Computed values

ordered Ge0.2Sn0.8S (space group R-3m) by MACE-MPA-0 (machine-learned potential) -> elastic stiffness constant C44 36.48 GPa, VRH Poisson's ratio 0.334, polycrystalline longitudinal sound velocity 4.317 km s⁻¹, transverse acoustic velocity vT in polycrystalline form 2.156 km s⁻¹, Debye temperature ΘD from the average sound velocity 249.4 K
HfPtO4 (space group I41md) by r2SCAN -> theoretical direct band gap 1.526 eV